{"formula": "tetragonal SrCuRhSb2(100) surface", "sg": "P4/nmm, #129", "case": "6.8 Å slab", "xc": "DFT-PBEsol", "E_vac − EF [eV]": 3.90}